Calculated properties

NiSi₂ in #225; r²SCAN; bulk modulus B_0: 163 GPa
CoBiSb₂ in #71; r2SCAN+rVV10; bulk modulus B_0: 90 GPa